* alpha-quartz silicon dioxide, fluorine-nitrogen pair (Fᵢ–N_O), charge -1, spin 1/2, about C1 symmetry, nucleus: N with 2 Si at 1.69 to 1.73 Å, part of the defect and with the most spin: HSE06 p-orbital spin population in the atom's PAW sphere 0.548 electrons
* m-hafnium dioxide, indium substituting for hafnium, charge +1, spin 1, about C1 symmetry, nucleus: O with 3 Hf at 2.10 to 2.15 Å and 1 O at 2.32 Å, 5.04 Å from the atom with the most spin: HSE06 (remark: a lower, rearranged state exists) p-orbital spin population in the atom's PAW sphere 0.283 electrons